Compound, System, Theory, Remark, Result
"SiOCH, modeled as methylated amorphous SiO2 with 2.8 Si-CH3 and 1.4 OH per nm²", "reaction O-H* + TiBr4 → O-TiBr3* + HBr at a full inhibitor layer of (dimethylamino)trimethylsilane (bound by SiMe3(NMe2) + H* → SiC3H9* + C2H7N; 0.7 per nm²), 10 Pa gas pressure, 1.45 nm² cell", transition-state theory on ωB97M-V//r2SCAN+rVV10, not checked against measurements; one patch of a glass that a learned potential made; the slab may have a lower form; with estimated vibrations, "log10 of the net rate per site in s⁻¹, ignoring competing reactions (250 °C) -4.8; log10 of the net rate per site in s⁻¹, ignoring competing reactions (400 °C) -3.7; log10 of the net rate per site in s⁻¹, ignoring competing reactions (550 °C) -3.0"
clean Ru(0001) surface, "reaction Ru(EtCp)2 → C14H17Ru* + H* (by C-H scission; Ru(EtCp)2 = bis(ethylcyclopentadienyl)ruthenium) at a full inhibitor layer of ethanol (bound by EtOH → C2H5O* + ½ H2; 5.7 per nm²), 10 Pa gas pressure, 1.57 nm² cell", transition-state theory on r2SCAN+rVV10, "not checked against measurements; assumes that the H is carried off; the inhibitors move aside, over an unknown barrier; with estimated vibrations", "log10 of the net rate per site in s⁻¹, ignoring competing reactions (150 °C) -9.2; log10 of the net rate per site in s⁻¹, ignoring competing reactions (250 °C) -7.8; log10 of the net rate per site in s⁻¹, ignoring competing reactions (350 °C) -6.7"
clean W(110) surface, "reaction HfCl4 → HfCl3* + Cl* at a full inhibitor layer of trimethylamine (bound by NMe3 → C3H8N* + ½ H2; 3.4 per nm²), 10 Pa gas pressure, 1.48 nm² cell", transition-state theory on optB88-vdW//r2SCAN+rVV10, "not checked against measurements; from a constrained structure, not a true saddle; the inhibitors move aside, over an unknown barrier; the product can fall back, so it assumes a further step that takes 1 s; the top may be a constrained point on the way into the layer; with estimated vibrations", "log10 of the net rate per site in s⁻¹, ignoring competing reactions (150 °C) -3.7; log10 of the net rate per site in s⁻¹, ignoring competing reactions (250 °C) -5.7; log10 of the net rate per site in s⁻¹, ignoring competing reactions (350 °C) -7.0"
bare Cu(111), "reaction RuO4 → RuO3* + O* at a full inhibitor layer of hexafluoroacetylacetone (enol) (bound by Hhfac → C5HO2F6* + ½ H2; 2.7 per nm²), 1.48 nm² cell, gas at 10 Pa", transition-state theory on optB88-vdW//r2SCAN+rVV10, "not checked against measurements; an unconfirmed saddle; the inhibitors move aside, over an unknown barrier; the product can fall back, so it assumes a further step that takes 1 s; with estimated vibrations", "log10 of the net rate per site in s⁻¹, ignoring competing reactions (150 °C) -10.4; log10 of the net rate per site in s⁻¹, ignoring competing reactions (250 °C) -8.3; log10 of the net rate per site in s⁻¹, ignoring competing reactions (350 °C) -6.9"
amorphous Si3N4 with 4.3 NH2 and 4.3 NH per nm², "reaction N-H* + MoO2Cl2 → N-MoO2Cl* + HCl at a full inhibitor layer of benzoic acid (bound by PhCOOH + NH2* → C7H5O2* + NH3; 4.3 per nm²), 1.16 nm² cell, gas at 10 Pa", transition-state theory on rev-vdW-DF2//r2SCAN+rVV10, not checked against measurements; an unconfirmed saddle; its edge-sharing tetrahedra may be unusually reactive; one patch of a glass that a learned potential made; the slab has a lower form; with estimated vibrations, "log10 of the net rate per site in s⁻¹, ignoring competing reactions (250 °C) -21.7; log10 of the net rate per site in s⁻¹, ignoring competing reactions (400 °C) -16.9; log10 of the net rate per site in s⁻¹, ignoring competing reactions (550 °C) -13.8"
bare Mo(110), "reaction MoO2(acac)2 → MoO(acac)2* + O* (MoO2(acac)2 = bis(acetylacetonato)dioxomolybdenum) at a full inhibitor layer of butanethiol (bound by BuSH → C4H9S* + ½ H2; 5.9 per nm²), less one molecule per cell,, 1.54 nm² cell, gas at 10 Pa", transition-state theory on rev-vdW-DF2//r2SCAN+rVV10, "not checked against measurements; from a constrained structure, not a true saddle; the inhibitors move aside, over an unknown barrier; the top may be a constrained point on the way into the layer; with estimated vibrations", "log10 of the net rate per site in s⁻¹, ignoring competing reactions (150 °C) -27.7; log10 of the net rate per site in s⁻¹, ignoring competing reactions (250 °C) -22.9; log10 of the net rate per site in s⁻¹, ignoring competing reactions (350 °C) -19.7"
amorphous TiO2 with 4.1 OH per nm², "reaction [C6H6N]* + TiCl4 → Cl* + [C6H6N]TiCl3 at a full inhibitor layer of aniline (bound by aniline + OH* → C6H6N* + H2O; 2.7 per nm²), 1.46 nm² cell, gas at 10 Pa", transition-state theory on HSE06-D3(BJ)//r2SCAN+rVV10, "not checked against measurements; a lower path may exist; from a constrained structure, not a true saddle; in the adsorbed product the ligand only bridges to the surface; one patch of a glass that a learned potential made; the products lie above the transition state; the top may be a constrained point on the way into the layer; with estimated vibrations", "log10 of the net rate per site in s⁻¹, ignoring competing reactions (150 °C) -10.5; log10 of the net rate per site in s⁻¹, ignoring competing reactions (250 °C) -5.1; log10 of the net rate per site in s⁻¹, ignoring competing reactions (350 °C) -1.4"
amorphous HfO2 with 6.7 OH per nm², "reaction OH* + EtSH → SEt* + H2O (EtSH = ethanethiol), 1.19 nm² cell, gas at 10 Pa", transition-state theory on optB88-vdW//r2SCAN+rVV10, "r2SCAN+rVV10 missed its lab check on sticking probabilities; an approximate top, which may be no true saddle; one patch of a glass that a learned potential made", "log10 of the net rate per site in s⁻¹, ignoring competing reactions (150 °C) 1.7; log10 of the net rate per site in s⁻¹, ignoring competing reactions (250 °C) 2.1; log10 of the net rate per site in s⁻¹, ignoring competing reactions (350 °C) 2.3; log10 of the net rate per site in s⁻¹, ignoring competing reactions (450 °C) 2.4"
a-Al2O3 (7.2 OH/nm²), "reaction O-H* + APTES → O-Si(OEt)2(C3H8N)* + EtOH (APTES = (3-aminopropyl)triethoxysilane), 10 Pa gas pressure, 1.11 nm² cell", transition-state theory on optB88-vdW//r2SCAN+rVV10, r2SCAN+rVV10 missed its lab check on sticking probabilities; crowded by its periodic images; one patch of a glass that a learned potential made; the slab has a lower form, "log10 of the net rate per site in s⁻¹, ignoring competing reactions (150 °C) -2.2; log10 of the net rate per site in s⁻¹, ignoring competing reactions (250 °C) 0.5; log10 of the net rate per site in s⁻¹, ignoring competing reactions (350 °C) 2.3; log10 of the net rate per site in s⁻¹, ignoring competing reactions (450 °C) 2.8"
bare TiN(100) slab, "reaction benzaldehyde → C7H5O* + H* (by C-H scission, with the H going to the surface's N), 10 Pa gas pressure, 1.16 nm² cell", transition-state theory on optB88-vdW//r2SCAN+rVV10, "r2SCAN+rVV10 missed its lab check on sticking probabilities; the product can fall back, so it assumes a further step that takes 1 s; with estimated vibrations", "log10 of the net rate per site in s⁻¹, ignoring competing reactions (150 °C) -23.1; log10 of the net rate per site in s⁻¹, ignoring competing reactions (250 °C) -18.7; log10 of the net rate per site in s⁻¹, ignoring competing reactions (350 °C) -15.7; log10 of the net rate per site in s⁻¹, ignoring competing reactions (450 °C) -14.4"
a-Ta2O5 (4.7 OH/nm²), "reaction O-H* + MoCl5 → O-MoCl4* + HCl at a full inhibitor layer of (dimethylamino)trimethylsilane (bound by SiMe3(NMe2) + H* → SiC3H9* + C2H7N; 3.9 per nm²), 10 Pa gas pressure, 1.27 nm² cell", transition-state theory on r2SCAN+rVV10, "not checked against measurements; a surface atom is drawn up, over an unknown barrier; from a constrained structure, not a true saddle; one patch of a glass that a learned potential made; the final products' energy is unknown; the slab has a lower form; with estimated vibrations", "log10 of the net rate per site in s⁻¹, ignoring competing reactions (250 °C) -36.1; log10 of the net rate per site in s⁻¹, ignoring competing reactions (400 °C) -28.2; log10 of the net rate per site in s⁻¹, ignoring competing reactions (550 °C) -23.1"